Calculated properties

r²SCAN on HSE06 geometries predicts that the point defect B_N in cubic boron nitride (charge 0, spin 1, about Cs symmetry, nucleus: B with 4 N at 1.56 to 1.57 Å, 3.97 Å from the atom with the most spin, mean of 4 alike) (remark: the ground state is unsure; in a test radical the isotropic part was over 25% off the all-electron value) has an isotropic ¹¹B hyperfine coupling constant of 5.11 MHz and an axial part b of the boron-11 hyperfine tensor (where A∥ = a + 2b) of 1.13 MHz.